Computed values

Calculations on a neutral P vacancy (site 2 of 3) in GaAlPSb (P3m1) (48-atom cell, from the pure elements) with MS-PBEl (remark: doubtful: it includes the strain energy of another functional's geometry) yield a formation energy of 2.44 eV.
With HSE06 hybrid DFT, we obtain for neutral Va_Se in Ga2SSe2 (No. 109) (30-atom supercell, referenced to the pure elements) a formation energy of 2.26 eV.